Relaxed structures from a DFT study of Zr on Zn's site in MgZn3Se4 (P-43m)

They can include metastable forms and reference structures, such as a clean host or a free molecule. Learned potentials proposed many of the starting structures, and made any amorphous part.

A periodic cell (Mg6Se24Zn17Zr, charge +2), relaxed in r2SCAN:
48
Lattice="-5.7376 -5.7376 5.7376 -5.7376 5.7376 5.7376 -5.7376 0 -11.4751" pbc="T T T"
Se -7.276 1.418 -7.168
Zn -8.528 -2.799 -5.814
Mg -5.685 -0.036 -5.685
Zn -8.686 2.941 -5.664
Se -9.949 -4.307 -4.298
Se -7.199 -1.478 -4.257
Se -10.023 1.467 -4.264
Zr -11.484 -2.86 -2.859
Zn -2.87 -0.03 -2.871
Zn -8.513 0.089 -2.933
Zn -11.476 2.881 -2.869
Zn -5.726 2.863 -2.85
Se -7.195 -4.261 -1.474
Se -4.267 -1.465 -1.461
Se -12.93 1.467 -1.476
Se -7.196 1.485 -1.456
Se -10.013 4.254 -1.46
Se -9.935 -1.423 -1.422
Mg -5.735 -0.003 -0.009
Zn -8.601 2.864 0.015
Zn -8.521 -2.949 0.092
Mg -11.495 0.059 0.059
Se -10.006 -4.269 1.491
Se -12.925 -1.477 1.468
Se -7.195 -1.453 1.473
Se -9.989 1.475 1.482
Se -4.283 1.475 1.475
Se -7.209 4.271 1.46
Zn -2.95 -0.093 2.775
Zn -5.751 -2.877 2.85
Zn -8.607 -0.012 2.868
Zn -11.44 2.865 2.884
Zn -5.778 2.864 2.856
Zn -14.266 -0.085 2.96
Se -7.208 -4.272 4.244
Se -10.02 -1.452 4.265
Se -4.29 -1.481 4.271
Se -7.225 1.472 4.257
Se -4.282 4.261 4.257
Zn -8.698 -2.958 5.638
Mg -11.481 -0.002 5.748
Mg -5.72 0.056 5.68
Zn -8.613 2.864 5.722
Mg -5.79 5.706 5.689
Se -7.278 -1.43 7.159
Se -10.016 1.484 7.194
Se -7.2 4.252 7.195
Zn -8.698 0.082 8.667

A periodic cell (Mg6Se24Zn17Zr, atomic moments summing to 1.3 μB), relaxed in r2SCAN with forces of up to 0.21 eV/Å left:
48
Lattice="-5.7376 -5.7376 5.7376 -5.7376 5.7376 5.7376 -5.7376 0 -11.4751" pbc="T T T"
Se -10.032 -1.5 -7.165
Se -7.357 1.353 -7.093
Zn -8.528 -2.872 -5.779
Mg -5.73 -0.024 -5.723
Zn -8.689 2.863 -5.693
Se -9.861 -4.382 -4.379
Se -7.188 -1.48 -4.254
Se -10.033 1.443 -4.233
Zr -11.48 -2.854 -2.868
Zn -8.534 0.04 -2.865
Zn -2.869 -0.006 -2.87
Zn -11.477 2.871 -2.868
Se -7.193 -4.276 -1.462
Se -4.267 -1.464 -1.465
Se -12.923 1.445 -1.501
Se -7.167 1.506 -1.469
Se -9.996 4.27 -1.48
Se -9.85 -1.359 -1.346
Mg -11.46 0.032 0.025
Mg -5.744 -0.002 -0.004
Zn -8.601 2.871 -0.007
Zn -8.537 -2.881 0.055
Se -12.923 -1.501 1.431
Se -9.992 -4.277 1.459
Se -7.182 -1.452 1.505
Se -1.482 -1.469 1.481
Se -9.994 1.495 1.481
Se -4.282 1.461 1.462
Se -7.209 4.273 1.464
Zn -11.458 -2.869 2.836
Zn -5.756 -2.868 2.9
Zn -14.273 -0.054 2.866
Zn -2.942 -0.056 2.873
Zn -8.607 0.008 2.867
Zn -11.468 2.864 2.886
Zn -5.744 2.864 2.85
Se -10.034 -1.451 4.23
Se -7.224 -4.275 4.276
Se -7.221 1.496 4.254
Se -4.291 4.258 4.258
Zn -8.679 -2.878 5.679
Mg -11.471 -0.002 5.742
Mg -5.759 0.033 5.714
Zn -8.612 2.871 5.742
Mg -5.751 5.716 5.725
Se -7.369 -1.357 7.084
Se -10.046 1.507 7.206
Zn -8.682 0.041 8.604

A periodic cell (Mg6Se24Zn17Zr, charge -2), relaxed in r2SCAN with forces of up to 0.14 eV/Å left:
48
Lattice="-5.7376 -5.7376 5.7376 -5.7376 5.7376 5.7376 -5.7376 0 -11.4751" pbc="T T T"
Se -7.208 -1.432 -9.954
Se -7.332 1.492 -7.279
Se -9.991 -1.485 -7.157
Zn -8.483 -2.881 -5.787
Mg -5.688 0.178 -5.828
Zn -8.613 2.959 -5.801
Mg -11.48 -5.677 -5.656
Mg -11.426 -0.089 -5.554
Se -7.06 -1.457 -4.387
Se -9.837 -4.312 -4.304
Se -9.978 1.618 -4.344
Se -4.24 1.405 -4.117
Zn -9.355 -0.755 -3.688
Zn -11.399 2.907 -2.868
Zn -5.704 -2.801 -2.837
Zn -2.86 -0.037 -2.768
Zn -5.715 2.843 -2.788
Zr -11.053 -2.563 -2.586
Se -12.877 1.44 -1.534
Se -7.214 1.5 -1.51
Se -9.957 4.295 -1.453
Se -4.273 -1.45 -1.352
Se -9.661 -1.076 -1.078
Zn -9.406 -3.687 -0.743
Mg -5.897 0.015 0.027
Zn -8.501 2.865 -0.025
Mg -11.435 0.186 0.145
Se -12.845 -1.493 1.401
Se -7.233 -1.512 1.504
Se -4.369 1.47 1.476
Se -7.184 4.294 1.532
Se -9.9 1.578 1.58
Zn -14.222 -0.087 2.844
Zn -5.78 -2.767 2.898
Zn -8.484 -0.011 2.885
Zn -2.983 -0.004 2.851
Zn -5.76 2.872 2.937
Se -12.845 1.423 4.234
Se -7.203 -4.242 4.335
Se -10.001 -1.41 4.277
Se -7.148 1.445 4.38
Zn -8.72 -2.89 5.724
Mg -11.457 0.015 5.788
Zn -8.574 2.868 5.774
Se -7.352 -1.509 7.222
Se -10.025 1.529 7.245
Zn -8.658 0.036 8.588
Se -10.052 -1.375 10.016

A periodic cell (Mg6Se24Zn17Zr, charge -2, atomic moments summing to 1.3 μB), relaxed in r2SCAN with forces of up to 0.19 eV/Å left:
48
Lattice="-5.7376 -5.7376 5.7376 -5.7376 5.7376 5.7376 -5.7376 0 -11.4751" pbc="T T T"
Se -7.39 1.159 -7.085
Mg -11.448 0.154 -5.762
Zn -8.673 -2.796 -5.684
Mg -5.765 -0.082 -5.666
Se -9.99 1.541 -4.273
Se -10.045 -4.251 -4.237
Se -7.246 -1.471 -4.175
Zn -2.9 -0.024 -2.893
Zn -8.641 0.12 -2.891
Zn -11.47 2.849 -2.907
Zn -5.772 2.896 -2.856
Zr -11.703 -2.633 -2.616
Zn -13.619 -0.559 -2.303
Se -4.304 -1.469 -1.486
Se -7.194 -4.283 -1.402
Se -7.191 1.496 -1.438
Se -12.969 1.657 -1.407
Se -10.037 4.271 -1.442
Se -9.758 -1.318 -1.273
Zn -13.676 -2.286 -0.591
Mg -11.652 -0.118 -0.127
Mg -5.762 -0.011 0.002
Mg -0.032 0.018 0.011
Zn -8.675 2.83 0.002
Zn -8.517 -2.878 0.093
Se -10.105 1.427 1.427
Se -7.265 4.267 1.417
Se -10.046 -4.256 1.47
Se -7.185 -1.445 1.538
Se -4.3 1.466 1.461
Se -12.992 -1.41 1.623
Zn -5.711 -2.935 2.831
Zn -2.966 -0.136 2.822
Zn -8.666 0.026 2.843
Zn -14.402 0.051 2.942
Zn -11.499 2.829 2.879
Zn -5.785 2.904 2.85
Se -7.255 -4.294 4.23
Se -10.057 -1.446 4.243
Se -7.265 1.501 4.206
Se -4.433 4.303 4.245
Se -4.373 -1.479 4.289
Zn -8.686 -2.909 5.64
Zn -8.686 2.824 5.744
Mg -11.425 0.031 5.815
Se -7.337 -1.35 6.894
Se -7.245 4.248 7.164
Se -9.963 1.453 7.255

A periodic cell (Mg6Se24Zn17Zr, charge -4), relaxed in r2SCAN with forces of up to 0.16 eV/Å left:
48
Lattice="-5.7376 -5.7376 5.7376 -5.7376 5.7376 5.7376 -5.7376 0 -11.4751" pbc="T T T"
Se -7.551 1.093 -7.291
Zn -8.584 -2.804 -5.87
Mg -5.738 0.081 -5.843
Mg -11.409 0.077 -5.73
Se -9.98 -4.235 -4.443
Se -9.932 1.636 -4.443
Se -7.195 -1.442 -4.347
Se -4.409 1.331 -3.949
Zn -8.536 0.231 -3.107
Zn -5.8 -2.87 -2.87
Zn -11.438 2.757 -2.942
Zn -2.825 -0.087 -2.785
Zr -11.512 -2.923 -2.483
Zn -9.345 -4.902 -2.143
Zn -13.558 -1 -1.994
Se -9.799 -1.053 -1.507
Se -12.941 1.482 -1.498
Se -7.197 1.539 -1.461
Se -10.05 4.229 -1.495
Se -7.166 -4.115 -1.359
Se -4.298 -1.491 -1.433
Zn -10.009 -3.31 -0.34
Zn -12.582 -2.429 -0.157
Mg -5.906 -0.099 -0.014
Zn -8.654 2.891 -0.034
Mg -11.474 0.1 0.064
Se -4.367 1.427 1.338
Se -7.36 -1.52 1.441
Se -7.233 4.284 1.412
Se -9.964 1.537 1.528
Se -12.882 -1.183 1.821
Zn -3.054 -0.216 2.625
Zn -5.825 -2.884 2.703
Zn -5.74 2.875 2.815
Zn -8.53 -0.013 2.87
Zn -11.461 -2.701 2.99
Se -4.397 -1.509 4.194
Se -4.402 4.278 4.158
Se -7.217 -4.288 4.265
Se -7.205 1.49 4.258
Se -9.956 -1.377 4.375
Zn -8.607 -2.898 5.705
Mg -11.476 0.134 5.771
Zn -8.719 2.769 5.762
Se -7.169 -1.486 7.061
Se -7.203 4.198 7.102
Se -9.982 1.44 7.29
Mg -11.442 -0.039 11.409

A periodic cell (Mg6Se24Zn17Zr, charge -3, atomic moments summing to 0.6 μB), relaxed in r2SCAN with forces of up to 0.13 eV/Å left:
48
Lattice="-5.7376 -5.7376 5.7376 -5.7376 5.7376 5.7376 -5.7376 0 -11.4751" pbc="T T T"
Se -7.483 1.125 -7.162
Zn -8.584 -2.766 -5.827
Mg -5.656 0.083 -5.779
Mg -11.407 0.096 -5.749
Se -10.022 -4.213 -4.447
Se -9.941 1.571 -4.369
Se -7.187 -1.432 -4.3
Se -4.354 1.44 -4.049
Zn -8.539 0.186 -3.017
Zn -5.777 -2.851 -2.857
Zn -11.442 2.77 -2.936
Zn -2.875 -0.053 -2.809
Zr -11.491 -2.877 -2.451
Zn -9.326 -5.086 -2.287
Zn -13.611 -0.733 -2.249
Se -12.924 1.523 -1.457
Se -7.152 -4.19 -1.392
Se -4.294 -1.478 -1.427
Se -9.798 -1.107 -1.381
Se -7.172 1.527 -1.442
Se -10.059 4.183 -1.447
Zn -9.464 -3.416 -0.506
Zn -13.314 -2.287 -0.388
Mg -5.851 -0.066 0.025
Zn -8.631 2.849 0.015
Mg -11.562 -0.005 0.095
Se -7.313 -1.511 1.444
Se -4.324 1.464 1.388
Se -10.008 1.495 1.525
Se -7.228 4.286 1.452
Se -13.004 -1.281 1.753
Zn -5.796 -2.876 2.715
Zn -3.011 -0.158 2.691
Zn -11.507 -2.719 2.926
Zn -8.544 -0.021 2.858
Zn -5.745 2.885 2.857
Se -7.216 -4.29 4.239
Se -4.37 -1.488 4.205
Se -9.996 -1.394 4.331
Se -7.219 1.491 4.261
Se -4.331 4.207 4.262
Zn -8.63 -2.899 5.661
Mg -11.453 0.104 5.807
Zn -8.698 2.786 5.774
Se -7.152 -1.496 7.031
Se -7.199 4.23 7.136
Se -9.957 1.433 7.302
Mg -11.462 -0.033 11.394

A periodic cell (Mg6Se24Zn17Zr, charge -1, atomic moments summing to 0.7 μB), relaxed in r2SCAN with forces of up to 0.16 eV/Å left:
48
Lattice="-5.7376 -5.7376 5.7376 -5.7376 5.7376 5.7376 -5.7376 0 -11.4751" pbc="T T T"
Mg -5.736 0.002 -11.452
Se -7.213 -1.424 -9.98
Se -9.958 -1.489 -7.188
Se -7.25 1.507 -7.216
Zn -8.435 -2.891 -5.812
Zn -8.586 3.003 -5.781
Mg -5.757 0.051 -5.743
Mg -11.361 -0.076 -5.539
Se -9.841 -4.335 -4.368
Se -7.114 -1.497 -4.299
Se -9.951 1.679 -4.342
Se -4.288 1.412 -4.174
Zn -9.441 -0.737 -3.696
Zr -11.299 -2.553 -2.969
Zn -11.398 2.938 -2.904
Zn -5.711 -2.862 -2.835
Zn -2.883 -0.05 -2.815
Zn -5.811 2.826 -2.805
Se -12.828 1.426 -1.565
Se -7.291 1.442 -1.532
Se -7.181 -4.273 -1.425
Se -4.276 -1.469 -1.397
Se -9.987 4.317 -1.429
Se -9.832 -1.449 -1.126
Mg -5.852 0.041 -0.05
Zn -8.512 2.859 -0.035
Mg -11.403 0.094 0.078
Zn -8.531 -2.992 0.199
Se -7.168 -1.467 1.546
Se -12.879 -1.422 1.459
Se -4.354 1.432 1.477
Se -9.925 1.528 1.536
Se -7.196 4.275 1.513
Zn -5.731 -2.845 2.939
Zn -14.283 -0.052 2.902
Zn -8.564 0.013 2.923
Zn -2.915 0.012 2.872
Zn -5.766 2.844 2.912
Se -10.049 -1.455 4.234
Se -7.222 -4.275 4.299
Se -7.144 1.422 4.365
Zn -8.775 -2.951 5.668
Zn -8.563 2.877 5.75
Mg -11.461 -0.015 5.77
Se -7.489 -1.415 7.064
Se -10.041 1.536 7.202
Zn -8.68 0.094 8.598
Se -10.033 -1.402 9.963

A periodic cell (Mg6Se24Zn17Zr, charge +1, atomic moments summing to 0.7 μB), relaxed in r2SCAN with forces of up to 0.16 eV/Å left:
48
Lattice="-5.7376 -5.7376 5.7376 -5.7376 5.7376 5.7376 -5.7376 0 -11.4751" pbc="T T T"
Se -7.322 1.375 -7.147
Zn -8.543 -2.844 -5.797
Mg -5.702 -0.034 -5.716
Zn -8.666 2.897 -5.687
Se -9.889 -4.359 -4.332
Se -7.192 -1.483 -4.272
Se -10.022 1.453 -4.264
Zr -11.475 -2.858 -2.868
Zn -2.868 -0.016 -2.873
Zn -8.515 0.068 -2.914
Zn -11.471 2.865 -2.874
Se -7.181 -4.275 -1.47
Se -4.263 -1.471 -1.471
Se -12.924 1.453 -1.484
Se -7.179 1.491 -1.468
Se -9.998 4.257 -1.482
Se -9.868 -1.394 -1.412
Mg -11.465 0.03 0.028
Mg -5.74 -0.014 -0.013
Zn -8.601 2.864 -0.001
Zn -8.525 -2.916 0.06
Se -12.915 -1.493 1.446
Se -9.995 -4.274 1.463
Se -7.192 -1.461 1.486
Se -9.991 1.476 1.473
Se -4.29 1.46 1.465
Se -7.212 4.265 1.465
Zn -2.943 -0.075 2.819
Zn -11.456 -2.877 2.859
Zn -5.757 -2.878 2.873
Zn -14.261 -0.07 2.907
Zn -8.606 -0.005 2.866
Zn -11.453 2.863 2.874
Zn -5.757 2.864 2.855
Se -10.022 -1.459 4.246
Se -7.217 -4.274 4.269
Se -4.293 -1.495 4.282
Se -7.218 1.477 4.256
Se -4.28 4.257 4.264
Zn -8.689 -2.916 5.67
Mg -11.472 -0.013 5.746
Mg -5.742 0.029 5.7
Zn -8.61 2.863 5.729
Mg -5.768 5.705 5.709
Se -7.34 -1.397 7.139
Se -10.032 1.493 7.199
Se -7.208 4.254 7.208
Zn -8.692 0.065 8.638

A periodic cell (Mg6Se24Zn17Zr, charge -1, atomic moments summing to 0.7 μB), relaxed in r2SCAN with forces of up to 0.16 eV/Å left:
48
Lattice="-5.7376 -5.7376 5.7376 -5.7376 5.7376 5.7376 -5.7376 0 -11.4751" pbc="T T T"
Se -7.379 1.2 -7.133
Mg -11.46 0.148 -5.75
Zn -8.691 -2.8 -5.699
Mg -5.763 -0.073 -5.673
Se -9.996 1.553 -4.289
Se -10.061 -4.225 -4.209
Se -7.264 -1.465 -4.197
Zn -2.9 -0.04 -2.89
Zn -8.626 0.149 -2.926
Zn -11.475 2.858 -2.918
Zn -5.763 2.883 -2.85
Zr -11.703 -2.611 -2.611
Zn -13.638 -0.528 -2.267
Se -4.305 -1.475 -1.487
Se -10.042 4.274 -1.452
Se -7.187 -4.283 -1.425
Se -7.202 1.491 -1.443
Se -12.96 1.651 -1.403
Se -9.8 -1.353 -1.312
Zn -13.734 -2.291 -0.539
Mg -11.621 -0.036 -0.055
Mg -5.769 -0.022 -0.006
Mg -0.034 0.028 0.022
Zn -8.651 2.858 -0.002
Zn -8.507 -2.915 0.097
Se -10.064 1.447 1.439
Se -7.246 4.266 1.429
Se -10.045 -4.261 1.47
Se -7.201 -1.454 1.525
Se -4.304 1.457 1.453
Se -12.973 -1.405 1.611
Zn -5.71 -2.938 2.81
Zn -2.992 -0.161 2.797
Zn -14.403 0.044 2.945
Zn -8.653 0.018 2.862
Zn -11.494 2.848 2.864
Zn -5.776 2.89 2.855
Se -7.24 -4.304 4.215
Se -7.261 1.499 4.223
Se -10.055 -1.452 4.254
Se -4.384 -1.477 4.292
Se -4.414 4.311 4.257
Zn -8.694 -2.952 5.609
Zn -8.698 2.821 5.747
Mg -11.424 0.039 5.82
Se -7.325 -1.42 6.936
Se -7.245 4.25 7.16
Se -9.948 1.44 7.265

A periodic cell (Mg12Se48Zn35Zr, charge +2), relaxed in r2SCAN:
96
Lattice="5.7376 11.4751 5.7376 5.7376 5.7376 -11.4751 -5.7376 11.4751 -5.7376" pbc="T T T"
Se 4.248 12.941 -12.96
Se 1.458 15.726 -12.948
Zn 2.868 14.332 -11.474
Mg 0.036 17.14 -11.413
Zn 2.949 19.994 -11.384
Se 4.206 10.04 -10.047
Se 1.45 12.94 -10.022
Se -1.491 15.723 -10.002
Se 4.26 15.738 -10.023
Se 1.457 18.668 -9.996
Se 4.272 21.487 -10.008
Zr 5.735 8.585 -8.609
Zn -0.006 14.339 -8.61
Zn 5.729 14.362 -8.618
Zn 2.876 17.19 -8.605
Zn -0.006 20.07 -8.583
Zn 5.726 20.057 -8.619
Zn 2.853 22.935 -8.606
Zn 5.729 25.789 -8.611
Zn 2.782 11.568 -8.527
Se 4.195 7.149 -7.161
Se 1.453 9.999 -7.21
Se 7.26 10.049 -7.172
Se -1.469 12.928 -7.223
Se 4.269 12.96 -7.206
Se 1.462 15.73 -7.22
Se 7.202 15.744 -7.219
Se 4.259 18.674 -7.218
Se 1.462 21.47 -7.212
Se 7.185 21.486 -7.23
Se 4.26 24.409 -7.215
Zn 8.494 19.982 -5.856
Zn 8.582 14.339 -5.758
Zn -2.778 14.427 -5.839
Mg 0.014 17.212 -5.755
Mg 5.71 17.194 -5.758
Mg -0.008 11.479 -5.736
Mg 5.685 11.533 -5.679
Zn 2.848 14.35 -5.732
Zn 2.862 20.071 -5.747
Mg 5.717 22.937 -5.746
Zn 2.861 25.795 -5.741
Zn 2.778 8.68 -5.637
Se 1.445 7.189 -4.269
Se -1.465 9.985 -4.29
Se 4.269 10.002 -4.254
Se -4.2 12.891 -4.322
Se 1.466 12.931 -4.277
Se 7.209 12.95 -4.265
Se -1.455 15.741 -4.273
Se 4.262 15.733 -4.275
Se 10.007 15.725 -4.283
Se 1.468 18.671 -4.281
Se 7.179 18.672 -4.278
Se 4.258 21.475 -4.277
Zn 8.509 17.108 -2.956
Zn -2.783 17.31 -2.956
Zn 2.869 5.74 -2.877
Zn -0.008 8.601 -2.87
Zn 2.853 11.474 -2.857
Zn 0.03 14.338 -2.874
Zn 5.711 14.334 -2.869
Zn 2.861 17.202 -2.882
Zn 0.005 20.073 -2.896
Zn 5.698 20.079 -2.874
Zn 2.856 22.939 -2.887
Zn -2.77 11.373 -2.792
Se 1.456 4.268 -1.49
Se 4.258 7.192 -1.471
Se 1.458 9.994 -1.482
Se -1.454 12.938 -1.471
Se 4.261 12.931 -1.472
Se 1.472 15.733 -1.479
Se 7.189 15.726 -1.464
Se -1.459 18.688 -1.467
Se 4.258 18.674 -1.479
Se 1.474 21.465 -1.486
Mg 0.034 5.789 -0.063
Zn 2.87 8.611 -0.02
Mg 0.014 11.458 0.002
Mg 5.73 11.462 -0.009
Zn 2.865 14.33 -0.011
Mg 0.009 17.197 -0.015
Mg 5.717 17.206 -0.015
Zn 2.856 20.059 -0.011
Se 1.457 7.218 1.456
Se 4.265 9.993 1.457
Se 1.464 12.94 1.459
Se 7.195 12.933 1.461
Se 4.262 15.736 1.454
Se 1.459 18.673 1.461
Zn 2.86 11.46 2.835
Zn 5.73 14.342 2.832
Zn 2.868 17.203 2.842
Se 4.269 12.932 4.241
Mg 5.691 11.41 5.666

A periodic cell (Mg12Se48Zn35Zr, atomic moments summing to 1.3 μB), relaxed in r2SCAN:
96
Lattice="5.7376 11.4751 5.7376 5.7376 5.7376 -11.4751 -5.7376 11.4751 -5.7376" pbc="T T T"
Zn -0.003 14.357 -14.344
Se 4.249 12.958 -12.951
Se 1.468 15.763 -12.949
Zn 2.858 14.354 -11.483
Mg -0.01 17.186 -11.443
Zn 2.927 20.079 -11.425
Se 4.137 10.109 -10.103
Se 1.44 12.98 -10.025
Se -1.491 15.737 -9.987
Se 4.27 15.737 -10.009
Se 1.474 18.68 -10.013
Se 7.212 18.676 -9.998
Se 4.295 21.499 -9.976
Zr 5.741 8.608 -8.6
Zn 2.801 11.521 -8.607
Zn 5.733 14.332 -8.606
Zn -0.001 14.358 -8.614
Zn 2.869 17.202 -8.614
Zn 0.001 20.077 -8.613
Zn 5.733 20.068 -8.606
Zn 8.599 22.948 -8.611
Zn 2.873 22.961 -8.598
Se 1.459 10.005 -7.206
Se -1.433 12.933 -7.239
Se 4.265 12.93 -7.207
Se 1.475 15.739 -7.21
Se 7.204 15.737 -7.21
Se 4.27 18.668 -7.212
Se 10.005 18.68 -7.195
Se 1.472 21.479 -7.212
Se 7.177 21.49 -7.232
Se 4.269 24.435 -7.2
Se 4.134 7.107 -7.099
Se 7.343 10.114 -7.1
Zn -2.804 14.344 -5.783
Zn 8.549 20.079 -5.78
Mg -0.012 5.735 -5.726
Zn 2.803 8.603 -5.687
Mg 0.003 11.477 -5.737
Mg 5.747 11.505 -5.702
Zn 2.869 14.336 -5.739
Zn 8.61 14.355 -5.733
Mg 0.014 17.214 -5.744
Mg 5.732 17.2 -5.738
Zn 2.876 20.075 -5.749
Mg 5.732 22.954 -5.741
Se -4.131 12.845 -4.367
Se -1.437 9.977 -4.283
Se 4.265 10.001 -4.275
Se 1.471 12.941 -4.268
Se 4.263 15.735 -4.267
Se -1.455 15.75 -4.272
Se 10.003 15.762 -4.261
Se 1.478 18.681 -4.278
Se 7.196 18.674 -4.273
Se 4.272 21.475 -4.278
Se 1.438 7.188 -4.229
Se 7.215 12.97 -4.248
Zn 2.857 5.729 -2.853
Zn -0.004 8.601 -2.855
Zn -2.804 11.43 -2.867
Zn 2.862 11.462 -2.868
Zn 0.005 14.343 -2.871
Zn 5.714 14.332 -2.855
Zn 2.863 17.205 -2.872
Zn 8.542 17.165 -2.86
Zn -2.804 17.26 -2.867
Zn 0.02 20.087 -2.882
Zn 5.732 20.075 -2.871
Zn 2.877 22.946 -2.88
Se 1.465 4.259 -1.455
Se 4.273 7.202 -1.471
Se 1.47 9.998 -1.466
Se -1.453 12.941 -1.459
Se 4.254 12.928 -1.463
Se 1.468 15.744 -1.467
Se -1.431 18.72 -1.456
Se 4.269 18.671 -1.473
Se 1.49 21.472 -1.488
Se 7.166 15.713 -1.447
Mg -0.007 5.765 -0.025
Zn 2.872 8.598 -0.004
Mg 0.013 11.467 0.009
Mg 5.739 11.469 -0.002
Zn 2.863 14.339 -0.001
Zn 8.595 14.338 0.01
Mg 0.01 17.219 0.006
Zn 2.875 20.073 -0.009
Mg 0.013 22.923 -0.024
Se 1.474 7.198 1.471
Se 4.271 10 1.465
Se 7.199 12.938 1.475
Se 4.259 15.737 1.475
Se 1.47 18.695 1.472
Zn 2.878 11.467 2.873
Zn 5.732 14.34 2.871

A periodic cell (Mg12Se48Zn35Zr, charge +1, atomic moments summing to 0.7 μB), relaxed in r2SCAN:
96
Lattice="5.7376 11.4751 5.7376 5.7376 5.7376 -11.4751 -5.7376 11.4751 -5.7376" pbc="T T T"
Se 4.257 12.941 -12.943
Se 1.465 15.746 -12.943
Zn 2.866 14.342 -11.476
Mg 0.005 17.181 -11.445
Zn 2.94 20.033 -11.405
Se 4.164 10.069 -10.052
Se 1.448 12.959 -10.018
Se -1.488 15.741 -10.002
Se 4.27 15.738 -10.018
Se 1.465 18.672 -10.007
Se 4.29 21.489 -9.994
Zr 5.748 8.603 -8.594
Zn 2.797 11.544 -8.56
Zn 5.732 14.348 -8.617
Zn -0.001 14.361 -8.615
Zn 2.876 17.195 -8.613
Zn -0.003 20.072 -8.601
Zn 5.737 20.063 -8.606
Zn 2.865 22.948 -8.606
Zn 5.73 25.812 -8.607
Se 1.45 10.007 -7.202
Se -1.447 12.942 -7.229
Se 4.276 12.945 -7.204
Se 1.473 15.739 -7.214
Se 7.202 15.742 -7.217
Se 4.267 18.67 -7.217
Se 1.468 21.475 -7.216
Se 7.19 21.487 -7.219
Se 4.262 24.423 -7.208
Se 4.149 7.142 -7.147
Se 7.331 10.077 -7.145
Zn 8.596 14.349 -5.751
Zn -2.786 14.388 -5.796
Zn 8.545 20.044 -5.797
Zn 2.873 20.074 -5.753
Zn 2.8 8.649 -5.666
Mg -0.004 11.482 -5.733
Mg 5.732 11.506 -5.706
Zn 2.862 14.34 -5.739
Mg 0.022 17.217 -5.748
Mg 5.727 17.201 -5.746
Mg 5.725 22.949 -5.741
Se 1.449 7.191 -4.252
Se -1.443 9.982 -4.275
Se 4.275 10.008 -4.268
Se -4.141 12.882 -4.317
Se 1.471 12.939 -4.271
Se 7.213 12.956 -4.263
Se 4.264 15.734 -4.274
Se 10.004 15.745 -4.273
Se -1.439 15.753 -4.268
Se 1.479 18.683 -4.278
Se 7.189 18.675 -4.273
Se 4.265 21.478 -4.276
Zn 2.866 5.737 -2.861
Zn 0.001 8.594 -2.857
Zn 2.857 11.467 -2.866
Zn 0.026 14.344 -2.864
Zn 5.71 14.329 -2.864
Zn 8.524 17.135 -2.899
Zn 2.866 17.206 -2.88
Zn -2.791 17.291 -2.911
Zn 0.019 20.087 -2.883
Zn 5.715 20.079 -2.87
Zn 2.87 22.95 -2.881
Zn -2.78 11.405 -2.817
Se 1.466 4.265 -1.463
Se 4.272 7.197 -1.47
Se 1.471 9.994 -1.47
Se -1.437 12.939 -1.456
Se 4.259 12.925 -1.468
Se 1.479 15.742 -1.467
Se 7.171 15.716 -1.455
Se -1.437 18.705 -1.461
Se 4.265 18.674 -1.474
Se 1.486 21.48 -1.475
Mg 0.013 5.764 -0.024
Zn 2.879 8.604 -0.011
Mg 0.025 11.462 0.01
Mg 5.74 11.466 -0.004
Zn 2.87 14.331 -0.004
Zn 8.596 14.332 0.006
Mg 0.019 17.213 0.001
Mg 5.72 17.209 0.003
Zn 2.873 20.07 -0.005
Mg -0.002 22.923 -0.024
Se 1.47 7.211 1.46
Se 4.275 9.998 1.462
Se 1.476 12.939 1.473
Se 7.198 12.939 1.472
Se 4.265 15.733 1.472
Se 1.473 18.688 1.473
Zn 2.874 11.461 2.857
Zn 5.735 14.34 2.865
Zn 2.87 17.205 2.86
Se 4.272 12.936 4.272

A periodic cell (Mg6Se24Zn17Zr, charge +2), relaxed in HSE06:
48
Lattice="-5.7376 -5.7376 5.7376 -5.7376 5.7376 5.7376 -5.7376 0 -11.4751" pbc="T T T"
Se -7.259 1.419 -7.165
Zn -8.526 -2.792 -5.816
Mg -5.682 -0.046 -5.684
Zn -8.69 2.947 -5.66
Se -9.962 -4.311 -4.303
Se -7.198 -1.477 -4.257
Se -10.024 1.461 -4.267
Zr -11.481 -2.863 -2.863
Zn -2.87 -0.026 -2.87
Zn -8.511 0.091 -2.933
Zn -11.476 2.879 -2.869
Zn -5.725 2.866 -2.848
Se -7.189 -4.264 -1.47
Se -4.268 -1.461 -1.46
Se -12.928 1.462 -1.469
Se -7.195 1.48 -1.452
Se -10.014 4.254 -1.462
Se -9.951 -1.427 -1.426
Mg -5.737 -0.007 -0.009
Zn -8.6 2.867 0.015
Zn -8.517 -2.952 0.098
Mg -11.497 0.056 0.063
Se -10.012 -4.272 1.485
Se -12.927 -1.475 1.468
Se -7.198 -1.45 1.472
Se -9.993 1.473 1.476
Se -4.287 1.473 1.469
Se -7.209 4.275 1.461
Zn -5.752 -2.874 2.846
Zn -2.953 -0.088 2.772
Zn -8.607 -0.005 2.868
Zn -11.435 2.867 2.883
Zn -5.779 2.867 2.854
Zn -14.263 -0.085 2.964
Se -7.202 -4.272 4.251
Se -4.289 -1.477 4.27
Se -10.018 -1.448 4.265
Se -7.22 1.471 4.262
Se -4.282 4.262 4.258
Zn -8.701 -2.955 5.635
Mg -11.479 -0.007 5.748
Mg -5.718 0.053 5.677
Zn -8.614 2.867 5.719
Mg -5.795 5.695 5.687
Se -7.264 -1.43 7.164
Se -10.019 1.481 7.188
Se -7.201 4.253 7.199
Zn -8.703 0.089 8.668
